Mo$_{6}$RuCu in #200 was studied in DFT (r2SCAN) (remark: doubtful: it includes the strain energy of another functional's geometry), where its energy of formation equals 0.12 eV/atom.

Mn$_{2}$AlPb in #107 was studied in DFT (LDA), where its calculated band gap equals 0.00 eV.